First-principles data

zinc-blende gallium antimonide (space group F-43m, no. 216), interstitial Cu (Cu_i), atoms exchanged with reservoirs of the pure elements / HSE (remark: an unsure finite-size correction; a lower state may be missing; not checked against measurements) / defect formation energy at mid-gap 1.30 eV / defect charge state q (E_F at midgap) 1 e / formation energy (charge +1, Fermi level at VBM) 0.86 eV
cubic boron arsenide (space group F-43m, no. 216), substitutional O impurity at the As site (O_As), atoms exchanged with reservoirs of the pure elements / rev-vdW-DF2 with HSE06 band edges (remark: not checked against measurements) / defect formation energy at mid-gap 0.62 eV / defect charge state q (E_F at midgap) 0.00 e
rhombohedral bismuth telluride, interstitial Al (Al_i), atoms exchanged with reservoirs of the pure elements / rev-vdW-DF2 with HSE06 band edges (remark: a lower state may be missing; not checked against measurements) / defect formation energy at mid-gap 0.13 eV / defect charge state q (E_F at midgap) 3 e
Al7BN8 (space group Cm), Mo on B's site, an ordered alloy, in the growth that favours it most, with chemical potentials relative to the elements of 0 eV for Mo and -1.66 eV for B / r2SCAN with HSE06 band edges (remark: the host itself is unstable; the chemical potentials are unsure; not checked against measurements) / defect formation energy at mid-gap -0.20 eV